DFT results

When SrGdAgTe₂Se in Cmcm is calculated with r2SCAN+rVV10, the field gradient Vzz (Se) is -8.62 ×10²¹ V/m² and the field gradient's asymmetry (Se) is 0.83.